Calculated properties

With HSE06, we obtain for the (Ga(Sn) + Ga(Sn)) complex in tetragonal rutile O2Sn (charge -1, spin 1/2, about Cs symmetry, nucleus: Sn with 6 O at 2.06 to 2.09 Å, 4.76 Å from the atom with the most spin, mean of 2 alike) a net spin on the atom (in its Voronoi cell) of 0.000 electrons.

With harmonic transition-state theory on rev-vdW-DF2, we obtain for the elementary step Ru(OH)* → RuO* + H* at the Al/Ru-terminated (110) surface of RuAl (remark: this method missed its lab check on barriers) a log10 of the forward rate constant in s⁻¹ (200 °C) of 2.1, a log10 of the forward rate constant in s⁻¹ (300 °C) of 3.8, a log10 of the forward rate constant in s⁻¹ (400 °C) of 5.0 and a log10 of the backward rate constant in s⁻¹ (300 °C, per site at unit coverages) of 3.5.

With harmonic transition-state theory on optB88-vdW//rev-vdW-DF2, we obtain for AlCl3I* → AlCl2I* + Cl* on η2-CuAl(001) (Al/Cu-terminated, axis convention b < c < a) (remark: the same calculation in rev-vdW-DF2 missed its lab check on barriers) a log10 of the forward rate constant in s⁻¹ (200 °C) of 12.5, a log10 of the forward rate constant in s⁻¹ (300 °C) of 12.5, a log10 of the forward rate constant in s⁻¹ (400 °C) of 12.5 and a log10 of the backward rate constant in s⁻¹ (300 °C, per site at unit coverages) of 10.1.

With r²SCAN+rVV10, we obtain for the reaction H* + H* → H2(g) (recombinative desorption) at two bonded surface atoms (Al-H and As-H) on otherwise clean AlAs(110) (in-plane supercell area of 1.36 nm²) (remark: not checked against measurements) a reaction energy (to the separated products) of 0.23 eV, a reaction energy (to the adsorbed products, before desorption) of 0.12 eV and a desorption energy of the gaseous product of 0.11 eV.